Computed values

Within ωB97X-D3(BJ), the transition state of the gas-phase protolysis PtH(CH3)(cod) + H2 → PtH2(cod) + CH4 (singlet path, step 2 of 2; cod: 1,5-cyclooctadiene) is found to have a Pt-C internuclear distance for the bond broken in going from reactants to products of 2.27 angstrom, a Mayer bond order of the reaction's scissile Pt–C bond of 0.51, a length of the H-H bond cleaved in the reaction of 2.25 angstrom, a Mayer bond index of the scissile H–H bond of 0.00, a d(Pt–H) for the bond formed by the reaction of 1.63 angstrom and a Mayer bond order (MBO) of the Pt–H bond created during the reaction of 0.79.
the transition state of the gas-phase ligand exchange Pt(CH3)2(cod) + SiH(CH3)3 → PtH(CH3)(cod) + Si(CH3)4 (singlet path, step 1 of 2; cod: 1,5-cyclooctadiene) was studied in ωB97X-D3(BJ), where its Pt-C internuclear distance for the bond broken in going from reactants to products equals 2.16 angstrom, its Mayer bond order of the reaction's scissile Pt–C bond equals 0.88, its Si-H internuclear distance for the bond broken in going from reactants to products equals 1.58 angstrom, its Mayer bond order of the reaction's scissile Si–H bond equals 0.69, its d(Pt–H) for the bond formed by the reaction equals 1.76 angstrom and its Mayer bond order (MBO) of the Pt–H bond created during the reaction equals 0.23.
the gas-phase ligand exchange Pt(CH3)3Cp + AlCl3 → Pt(CH3)2CpCl + Al(CH3)Cl2 was studied in ωB97X-D3(BJ), where its length of the reacting Pt–C bond in the first reactant equals 2.05 angstrom, its Mayer bond order of the reacting Pt-C bond in the first reactant equals 0.94, its Hirshfeld charge of Pt in the first reactant equals 0.49 e, its second reactant's reacting Al–Cl bond length equals 2.07 angstrom, its MBO of the reacting Al–Cl bond in reactant 2 equals 1.27 and its Hirshfeld partial charge on the Al atom of the second reactant equals 0.54 e.
the gas-phase protolysis Pt(CH3)(NH2)2Cp + NH3 → Pt(NH2)3Cp + CH4 was studied in ωB97X-D3(BJ), where its length of the reacting Pt–C bond in the first reactant equals 2.04 angstrom, its Mayer bond order of the reacting Pt-C bond in the first reactant equals 0.94, its Hirshfeld charge of Pt in the first reactant equals 0.56 e, its second reactant's reacting H–N bond length equals 1.01 angstrom and its MBO of the reacting H–N bond in reactant 2 equals 1.00.
the reaction of gaseous Pt(CH3)2(cod) with SiH2Cl2 to give PtH(CH3)(cod) and SiHCl2CH3 (cod: 1,5-cyclooctadiene) was studied in ωB97X-D3(BJ), where its length of the reacting Pt–C bond in the first reactant equals 2.06 angstrom, its Mayer bond order of the reacting Pt-C bond in the first reactant equals 0.93, its Hirshfeld charge of Pt in the first reactant equals 0.36 e, its second reactant's reacting Si–H bond length equals 1.47 angstrom, its MBO of the reacting Si–H bond in reactant 2 equals 0.94 and its Hirshfeld partial charge on the Si atom of the second reactant equals 0.35 e.
Within ωB97X-D3(BJ), the gas-phase ligand exchange Pt(CH2CHCH2)2 + AlH3 → PtH(CH2CHCH2) + AlH2(CH2CHCH2) is found to have a length of the reacting Pt–C bond in the first reactant of 2.11 angstrom, a Mayer bond order of the reacting Pt-C bond in the first reactant of 1.77, a Hirshfeld charge of Pt in the first reactant of 0.27 e, a second reactant's reacting Al–H bond length of 1.59 angstrom, a MBO of the reacting Al–H bond in reactant 2 of 0.95 and a Hirshfeld partial charge on the Al atom of the second reactant of 0.49 e.
the transition state of the gas-phase protolysis Pt(MeCp)(CH3)3 + (CH3)2NNH2 → Pt(CH3N(CH3)NH)(MeCp)(CH3)2 + CH4 (on the singlet potential energy surface) was studied in ωB97X-D3(BJ), where its bond-breaking Pt···C distance equals 2.34 angstrom, its Mayer bond order of the breaking Pt–C bond equals 0.46, its bond-breaking H···N distance equals 1.30 angstrom, its Mayer bond order of the breaking H–N bond equals 0.36, its r(Pt–N) for the bond being formed equals 2.14 angstrom and its BO_Mayer(Pt–N) of the forming bond equals 0.61.